DFT results

Ge₂SiC (space group Pmm2, orthorhombic), uniaxially strained by +2% along [010] by DFT-PBE -> longest center-to-vertex distance in the Ge coordination polyhedron 2.518 Å, mean strain normal to the load axis -0.482 %